First-principles data

[r2SCAN+U] Y2TiVO6 (No. 14), temperature: 300 K: 100 × F_cubic/F_harmonic at classical thermal displacements = 15, percent of heat-carrying phonon scattering due to four-phonon processes = 7, percent of lattice heat conduction due to interband phonon tunneling = 9
[r2SCAN] MAB phase Mn2AlB2, temperature: 600 K: 100 × F_cubic/F_harmonic at classical thermal displacements = 20, percent of heat-carrying phonon scattering due to four-phonon processes = 8, percent of lattice heat conduction due to interband phonon tunneling = 1
[r2SCAN+rVV10] Sr6Te3Se2S (No. 12), temperature: 300 K: 100 × F_cubic/F_harmonic at classical thermal displacements = 19, percent of heat-carrying phonon scattering due to four-phonon processes = 10, percent of lattice heat conduction due to interband phonon tunneling = 4
[r2SCAN+U] Mg2VO3 (No. 71), temperature: 300 K: 100 × F_cubic/F_harmonic at classical thermal displacements = 14, percent of heat-carrying phonon scattering due to four-phonon processes = 7, percent of lattice heat conduction due to interband phonon tunneling = 1
[r2SCAN] CuGaF6 (No. 148), temperature: 600 K: 100 × F_cubic/F_harmonic at classical thermal displacements = 27, percent of heat-carrying phonon scattering due to four-phonon processes = 11, percent of lattice heat conduction due to interband phonon tunneling = 9
[r2SCAN+rVV10] BaSrMgSb2 (No. 36), temperature: 600 K: 100 × F_cubic/F_harmonic at classical thermal displacements = 26, percent of heat-carrying phonon scattering due to four-phonon processes = 15, percent of lattice heat conduction due to interband phonon tunneling = 12
[r2SCAN+U] Sr3Fe3NbSi2O14 (No. 150), temperature: 300 K: 100 × F_cubic/F_harmonic at classical thermal displacements = 16, percent of heat-carrying phonon scattering due to four-phonon processes = 18, percent of lattice heat conduction due to interband phonon tunneling = 46
[r2SCAN+rVV10] Hg2As3Br (C2/c), at 300 K: 100 × F_cubic/F_harmonic at classical thermal displacements = 17, percent of heat-carrying phonon scattering due to four-phonon processes = 30, percent of lattice heat conduction due to interband phonon tunneling = 10
[r2SCAN+rVV10] KTbGeS4 (No. 4), temperature: 300 K: 100 × F_cubic/F_harmonic at classical thermal displacements = 18, percent of heat-carrying phonon scattering due to four-phonon processes = 11, percent of lattice heat conduction due to interband phonon tunneling = 11
[r2SCAN+rVV10] Ca3Te2Se (No. 71), temperature: 300 K: 100 × F_cubic/F_harmonic at classical thermal displacements = 19, percent of heat-carrying phonon scattering due to four-phonon processes = 9, percent of lattice heat conduction due to interband phonon tunneling = 2
[r2SCAN+rVV10] UP2S6 (P42/m), at 300 K: 100 × F_cubic/F_harmonic at classical thermal displacements = 16, percent of heat-carrying phonon scattering due to four-phonon processes = 11, percent of lattice heat conduction due to interband phonon tunneling = 4
[r2SCAN] beta-Ga2Se3 (Cc), at 300 K: 100 × F_cubic/F_harmonic at classical thermal displacements = 18, percent of heat-carrying phonon scattering due to four-phonon processes = 10, percent of lattice heat conduction due to interband phonon tunneling = 2